ordered Ca2Sb0.5As0.5 [I4mm] by r2SCAN+rVV10 => D_calc 3.42 g/cm3, E_hull (compound itself excluded from the hull) 44 meV per atom, cohesive energy Ec 3.55 eV atom⁻¹